{"compound": "CH3OH on the (0001) surface of ruthenium precovered with 2.9 CH2CHCH2 species per nm²", "system": "1.02 nm² of surface per periodic cell", "method": "rev-vdW-DF2", "longest C-H bond length within the adsorbate [Å]": 1.11, "C-O bond length within the adsorbate [Å]": 1.43, "O-H bond length within the adsorbate [Å]": 0.99}